Simulation summary

amorphous In-Ga-O with In:Ga = 1:5, O atom (bonded to 1 In and 3 Ga; to 2 In and 2 Ga without the defect; 2.50 Å from the defect) at an O vacancy (charge +2; the missing O was bonded to 1 In and 2 Ga; nearest metals In at 2.3 Å, Ga at 2.5 Å, Ga at 2.9 Å, Ga at 3.1 Å and Ga at 3.3 Å)
functional: LAK on r²SCAN geometries
remark: such values missed their lab check; a learned potential made the glass; includes a lasting rearrangement of the glass
electric quadrupole coupling constant C_Q of the O-17 nucleus: 1.89 MHz